Calculated properties

Pr7LaCs24O24 (Cm) | r2SCAN0 (remark: 4f levels left out) | calculated band-gap energy 4.1 eV
Mg2SeS (P-4m2) | DFT-r2SCAN | hydrogenic donor binding energy 101.5 meV | donor Bohr radius 11.0 Å | effective static dielectric constant seen by a point charge 6.5
Sb3Se4 (C2/m), (20-3) slab | r2SCAN+D4 (remark: perhaps lowered by a distortion) | specific surface energy 0.2 J/m2
V64SnSi31C32 (P-6m2) | DFT-r2SCAN | theoretical density 5.35 g/cm3 | E_hull (compound itself excluded from the hull) 51 meV per atom | cohesive energy per atom 5.97 eV per atom | DOS(E_F) 0.51 per eV per atom